crystal & space group & case & functional & result \\
\hline
ordered W0.5Mo0.5Te2 & - & sheet, in-plane εxx = εyy = +0.8% & r2SCAN & elastic strain energy 1.587 meV per atom; mean in-plane 2D stress (positive = tensile) 0.855 N/m \\
ordered AlP0.25As0.75 & Amm2 & biaxially strained by -2.4% in the (001) plane, cell otherwise fixed & GFN1-xTB (tight binding) & elastic strain energy 12.42 meV per atom; mean in-plane stress σ∥ (positive = tensile) -4.092 GPa \\
HgZn3Se2Te2 & P3m1 & under biaxial strain of -1.5% in the (0001) plane & PBE & elastic strain energy 4.000 meV per atom; mean in-plane stress σ∥ (positive = tensile) -1.331 GPa \\
ordered Ti0.5Hf0.5O2 & F-43m & biaxially strained by +1% in the (001) plane, cell otherwise fixed & r2SCAN & elastic strain energy 3.218 meV per atom; mean in-plane stress σ∥ (positive = tensile) 1.878 GPa \\
CuTaS3 & Pnma & under biaxial strain of +2.4% in the (001) plane & PET-OMat-S+D3(BJ) (machine-learned potential) & elastic strain energy 7.640 meV per atom; mean in-plane stress σ∥ (positive = tensile) 2.629 GPa \\
rock-salt lithium hydride & - & under uniaxial strain of +1% in the [111] direction & PBE & elastic strain energy 0.181 meV per atom; axial stress under uniaxial loading (tensile positive) 1.007 GPa \\
gallium mononitride & - & under biaxial strain of +1.2% in the (11-20) plane & PBE & elastic strain energy 3.653 meV per atom; mean in-plane stress σ∥ (positive = tensile) 4.232 GPa \\
ordered Ba0.5Sr0.5O & R-3m & strained +2.25% in shear between [0001] and [11-20] & PET-MAD-S 1.6 (machine-learned potential) & elastic strain energy 1.620 meV per atom; shear stress σs 1.181 GPa \\
w-boron nitride & - & uniaxial strain ∥ [11-20]: -3%, transverse dimensions constant & PET-OMAD-S (machine-learned potential) & elastic strain energy 15.30 meV per atom; axial stress under uniaxial loading (tensile positive) -28.59 GPa \\
Co2SbAsS2 & P21 & -0.8% biaxial strain in the (001) plane & PET-MAD-S 1.6 (machine-learned potential) & elastic strain energy 1.773 meV per atom; mean in-plane stress σ∥ (positive = tensile) -2.352 GPa \\
Pb5SSeTe3 & I4mm & under uniaxial strain of +0.8% in the [001] direction & GFN1-xTB (tight binding) & elastic strain energy 0.511 meV per atom; axial stress under uniaxial loading (tensile positive) 0.629 GPa \\
Tl4Ga4S3Se5 & P3m1 & under biaxial strain of +2% in the (0001) plane & PBE+D3(BJ) & elastic strain energy 4.468 meV per atom; mean in-plane stress σ∥ (positive = tensile) 1.429 GPa \\
GaAlNP & P3m1 & under uniaxial strain of +1.2% in the [11-20] direction & PBE & elastic strain energy 0.913 meV per atom; axial stress under uniaxial loading (tensile positive) 1.466 GPa \\
SnSe & - & sheet, +1% biaxial strain in its plane & PET-OMat-S (machine-learned potential) & elastic strain energy 1.401 meV per atom; mean in-plane 2D stress (positive = tensile) 0.461 N/m \\
NbP & I41md & +1% biaxial strain in the (001) plane & PBEsol & elastic strain energy 3.956 meV per atom; mean in-plane stress σ∥ (positive = tensile) 4.028 GPa \\
LuGa3 & Pm-3m & uniaxial strain ∥ [111]: +4.5%, transverse dimensions constant & PET-OMat-S (machine-learned potential) & elastic strain energy 11.82 meV per atom; axial stress under uniaxial loading (tensile positive) 4.123 GPa \\